Calculated properties

* AuCCuSc$_{2}$ (P4/mmm, tetragonal), 4 GPa: HSE06 hybrid DFT volume per atom 15.4 Å³/atom
* BaHfK$_{2}$SSe$_{3}$ (P1, triclinic): r2SCAN meta-GGA (remark: without LO-TO splitting) highest-frequency Γ mode without LO–TO splitting 362 cm⁻¹
* AgBeNaSe$_{4}$Si (I$\bar{4}$, tetragonal): DFT-LDA average electron effective mass 0.16 mₑ
* InN$_{4}$Sc$_{3}$ (Cmmm, orthorhombic), (001) plane strained biaxially by +4.5%, remaining dimensions unchanged: DSH calculated energy gap 1.91 eV